Calculated properties

Within HSE06 + spin-orbit coupling, the junction between GaSb and InₓAl₁₋ₓAs (x = 0.9375), strained to GaSb (110) is found to have a conduction band offset of In₀.₉₃₇₅Al₀.₀₆₂₅As with respect to GaSb of -0.881 eV, a valence band offset of GaSb with respect to In₀.₉₃₇₅Al₀.₀₆₂₅As of 0.621 eV, a calculated band gap of GaSb of 0.593 eV and a calculated band gap of In₀.₉₃₇₅Al₀.₀₆₂₅As of 0.334 eV. Within DFT (r2SCAN), the interface between RuZn₃ and AlN (0001) is found to have an interface energy of 1.68 J/m². the Ga₂AsP (100) (P4̄m2) [zincblende (110)]/La₂O₃ (110) (Ia3̄) interface was studied in r2SCAN+rVV10, where its ideal work of separation equals 1.55 J/m², its smallest cross-interface atomic separation equals 1.88 angstrom and its interface dipole equals 3.07 eV. a 4H-SiC channel with an a-Ga₀.₉Lu₀.₁O₁.₅ dielectric was studied in r2SCAN with hybrid band edges (remark: a learned potential made the glass), where its VBO (barrier for holes from 4H-SiC into Ga₀.₉Lu₀.₁O₁.₅) equals 2.447 eV. a GaN channel with an a-Pr₀.₇Al₀.₃O₁.₅ dielectric was studied in r2SCAN with hybrid band edges (remark: a learned potential made the glass; this method failed a lab check: barrier for electrons; 4f levels left out), where its CBO (Pr₀.₇Al₀.₃O₁.₅ minus GaN) equals 1.749 eV. a Td-MoTe₂ contact to ML MoSSe (S side down) was studied in r2SCAN+rVV10, where its energy per unit area to separate the interface into unrelaxed slabs equals 0.276 J/m², its interlayer spacing at the contact equals 3.392 angstrom, its work function Φ of the contact equals 4.639 eV and its vacuum-level shift ΔE_vac upon sheet adsorption equals -0.541 eV. Within r2SCAN+rVV10, the ThSe (100) (Fm3̄m)/NdScO₃ (101) (Pnma) interface is found to have a smallest cross-interface atomic separation of 2.33 angstrom and an interface dipole of 1.56 eV. PtSn2 on diamond(001) was studied in r2SCAN with HSE06 band edges (remark: this method failed its lab check), where its Schottky barrier to the conduction band equals 4.50 eV and its Schottky barrier to the valence band equals 0.80 eV. WSe₂ (0001) (P6₃/mmc) on top of Al₅C₃N (0001) (P6₃/mmc) was studied in r2SCAN+rVV10 with HSE06 band edges, where its valence band offset of WSe₂ with respect to Al₅C₃N equals -0.44 eV and its conduction band offset of WSe₂ with respect to Al₅C₃N equals -1.33 eV. AgGaS₂ (101) (I4̄2d) on top of AgAlS₂ (101) (I4̄2d) was studied in r2SCAN+rVV10 with HSE06 band edges (remark: not checked against measurements), where its valence band offset of AgGaS₂ with respect to AgAlS₂ equals 0.34 eV and its conduction band offset of AgGaS₂ with respect to AgAlS₂ equals -0.58 eV. Within r2SCAN with HSE06 band edges, the interface between Zr₃Cu₄Si₂ and InAlP₂ (110) (remark: this method failed its lab check) is found to have a Schottky barrier to the conduction band of 1.01 eV and a Schottky barrier to the valence band of 1.22 eV. CuBS₂ (103) (I4̄2d) on top of SnO₂ (101) (P4₂/mnm) was studied in r2SCAN+rVV10 with HSE06 band edges, where its valence band offset of CuBS₂ with respect to SnO₂ equals 1.92 eV and its conduction band offset of CuBS₂ with respect to SnO₂ equals 1.81 eV. I4/mcm SrS2(112) on P31c Ge3N4(10-10) was studied in r2SCAN+rVV10 with HSE06 band edges, where its valence band offset of SrS₂ with respect to Ge₃N₄ equals 1.20 eV and its conduction band offset of SrS₂ with respect to Ge₃N₄ equals -0.25 eV. Within r2SCAN+rVV10 with HSE06 band edges, Pt(001) on TiO2(001) (anatase structure) is found to have a Schottky barrier to the conduction band of 0.81 eV. In experiments on Pt on TiO2 (rutile), the Schottky barrier for electrons is 0 eV (n-type, in hydrogen atmosphere). ZnS (110) (F4̄3m) on top of SnNb₂O₆ (100) (C2/c) was studied in r2SCAN+rVV10 with HSE06 band edges, where its valence band offset of ZnS with respect to SnNb₂O₆ equals 0.24 eV and its conduction band offset of ZnS with respect to SnNb₂O₆ equals 1.16 eV. Within r2SCAN+rVV10, I-42d ZnSnP2(110) on F-43m CdTe(110) is found to have an ideal work of separation of 0.58 J/m², a smallest cross-interface atomic separation of 2.46 angstrom and an interface dipole of 0.57 eV.